Calculated properties

- Pb-doped 4H-SiC (P6₃mc, 1.3×10²¹ cm⁻³, 2.78% of Si sites substituted), periodic array of neutral dopants, site beside 4 C (hexagonal), at the undoped r2SCAN lattice, site symmetry 3m, no spin-orbit coupling: HSE06 on r2SCAN geometries (remark: not checked against measurements; another form is close in energy, and other methods may prefer it) CB velocity ratio (doped/undoped, corrected for zone folding, at the EF expected for 1 e⁻ per dopant) 0.99, spectral weight of the unfolded conduction band at the level corresponding to one electron per dopant 91 %, projection of the conduction band onto Pb atoms at the Fermi energy for one electron per dopant atom 1.9 %, host CB weight on the substitution site before doping (at EF for one electron per dopant) 1.9 %
- InN (P63mc) with Ge on 2.78% of the In sites (8.9×10²⁰ cm⁻³), periodic array of neutral dopants, at the undoped r2SCAN lattice, no spin-orbit coupling: TASK on r2SCAN geometries (remark: not checked against measurements) folding-corrected band slope dE/dk at the Fermi surface relative to the undoped band's 1, fraction of spectral weight remaining in the unfolded band at the Fermi surface (FS) 97 %, Ge contribution to the band at the Fermi level 1.2 %, fraction of the band on the replaced host atom prior to doping, at the Fermi surface 1.1 %
- C2/m β-Ga2O3 with 4.17% Pb-for-Ga substitution (1.6×10²¹ dopants per cm³), periodic array of neutral dopants, site beside 6 O, at the undoped r2SCAN lattice, site symmetry m, no spin-orbit coupling: LAK on r2SCAN geometries (remark: not checked against measurements; another form is close in energy, and other methods may prefer it) CB velocity ratio (doped/undoped, corrected for zone folding, at the EF expected for 1 e⁻ per dopant) 0.95, spectral weight of the unfolded conduction band at the level corresponding to one electron per dopant 78 %, projection of the conduction band onto Pb atoms at the Fermi energy for one electron per dopant atom 4.0 %, host CB weight on the substitution site before doping (at EF for one electron per dopant) 2.1 %
- O_P-doped InAlP2 (P-4m2) at 1.56% site fraction, 3.4×10²⁰ O/cm³, ordered alloy, periodic array of neutral dopants, at the undoped r2SCAN lattice, no spin-orbit coupling: LAK on r2SCAN geometries (remark: not checked against measurements) CB velocity ratio (doped/undoped, corrected for zone folding, at the EF expected for 1 e⁻ per dopant) 0.98, spectral weight of the unfolded conduction band at the level corresponding to one electron per dopant 92 %, projection of the conduction band onto O atoms at the Fermi energy for one electron per dopant atom 0.5 %, host CB weight on the substitution site before doping (at EF for one electron per dopant) 0.6 %
- Si-doped 2H-MoS2 (P63/mmc) with 2.08% of S sites substituted (7.7×10²⁰ cm⁻³), bulk layered crystal, periodic array of neutral dopants, at the undoped r2SCAN+rVV10 lattice, no spin-orbit coupling: HSE06 on r2SCAN+rVV10 geometries (remark: not checked against measurements) normalized valence-band group velocity (to the undoped band), corrected for dopant-superlattice folding, at the one-hole-per-dopant level 0.77, unfolded valence-band spectral weight retained at the filling level for one hole per dopant atom 71 %, atom-projected Si fraction of the valence band at EF for a hole density equal to the dopant density 2.9 %, valence-band character on the replaced host atom in the undoped crystal at the one-hole-per-dopant Fermi level 0.7 %
- MgZnO2 (Pmc21) with In on 6.25% of the Zn sites (1.3×10²¹ cm⁻³), ordered alloy, periodic array of neutral dopants, at the undoped r2SCAN lattice, no spin-orbit coupling: LAK on r2SCAN geometries (remark: not checked against measurements) folding-corrected band slope dE/dk at the Fermi surface relative to the undoped band's 0.97, fraction of spectral weight remaining in the unfolded band at the Fermi surface (FS) 80 %, In contribution to the band at the Fermi level 19 %, fraction of the band on the replaced host atom prior to doping, at the Fermi surface 2.0 %
- tetragonal SnO2 (P42/mnm) doped with 5.7×10²⁰ cm⁻³ Br (1.04% of the O sites), periodic array of neutral dopants, at the undoped r2SCAN lattice, site symmetry mm2, no spin-orbit coupling: r²SCAN (remark: not checked against measurements; another form is close in energy, and other methods may prefer it) folding-corrected band slope dE/dk at the Fermi surface relative to the undoped band's 0.99, fraction of spectral weight remaining in the unfolded band at the Fermi surface (FS) 97 %, Br contribution to the band at the Fermi level 0.7 %, fraction of the band on the replaced host atom prior to doping, at the Fermi surface 0.5 %
- 2H-MoS2 (P63/mmc) with Se on 2.08% of the S sites (7.7×10²⁰ cm⁻³), bulk layered crystal, periodic array of neutral dopants, at the undoped r2SCAN+rVV10 lattice, no spin-orbit coupling: HSE06 on r2SCAN+rVV10 geometries (remark: not checked against measurements) CB velocity ratio (doped/undoped, corrected for zone folding, at the EF expected for 1 e⁻ per dopant) 1.01, spectral weight of the unfolded conduction band at the level corresponding to one electron per dopant 98 %, projection of the conduction band onto Se atoms at the Fermi energy for one electron per dopant atom 0.7 %, host CB weight on the substitution site before doping (at EF for one electron per dopant) 0.6 %
- Ge-doped BP (F-43m, 6.7×10²⁰ cm⁻³, 1.56% of B sites substituted), periodic array of neutral dopants, at the undoped r2SCAN lattice, no spin-orbit coupling: LAK on r2SCAN geometries (remark: not checked against measurements) folding-corrected band slope dE/dk at the Fermi surface relative to the undoped band's 1, fraction of spectral weight remaining in the unfolded band at the Fermi surface (FS) 87 %, Ge contribution to the band at the Fermi level 4.2 %, fraction of the band on the replaced host atom prior to doping, at the Fermi surface 0.6 %
- Ta-doped 2H-MoTe2 (P63/mmc) with 4.17% of Mo sites substituted (5.4×10²⁰ cm⁻³), bulk layered crystal, periodic array of neutral dopants, at the undoped r2SCAN+rVV10 lattice, no spin-orbit coupling: TASK on r2SCAN+rVV10 geometries (remark: not checked against measurements; the mass is rough, as the band is strongly mixed) folding-corrected band slope dE/dk at the Fermi surface relative to the undoped band's 0.87
- GaN (P63mc) with Sn on 1.39% of the N sites (6.1×10²⁰ cm⁻³), periodic array of neutral dopants, at the undoped r2SCAN lattice, no spin-orbit coupling: LAK on r2SCAN geometries (remark: not checked against measurements) normalized valence-band group velocity (to the undoped band), corrected for dopant-superlattice folding, at the one-hole-per-dopant level 0.97, unfolded valence-band spectral weight retained at the filling level for one hole per dopant atom 72 %, atom-projected Sn fraction of the valence band at EF for a hole density equal to the dopant density 0.2 %, valence-band character on the replaced host atom in the undoped crystal at the one-hole-per-dopant Fermi level 1.1 %